Computed values

I4/mmm SrO2(001) on P-3m1 Ge2Sb2Te5(0001) by r2SCAN+rVV10 → work per unit area to separate the interface into two free surfaces 0.352 J/m2, minimum interfacial distance 3.29 Å, dipole-induced potential shift at the interface -0.142 eV
fcc Al(111)/A15 Nb₃Au(111) by r2SCAN+rVV10 → work per unit area to separate the interface into two free surfaces 3.71 J/m2, minimum interfacial distance 2.66 Å, interfacial contact potential 0.0727 eV
orthorhombic Pb₂OClF(111)/cubic Si(110), coincidence cell 2 by r2SCAN+rVV10 → work per unit area to separate the interface into two free surfaces 1.18 J/m2, minimum interfacial distance 1.64 Å, dipole-induced potential shift at the interface -0.462 eV
α-Pt₂Si(100)/cubic NiMnSb(100) by r2SCAN+rVV10 → work per unit area to separate the interface into two free surfaces 2.87 J/m2, minimum interfacial distance 2.18 Å, interfacial contact potential 1.45 eV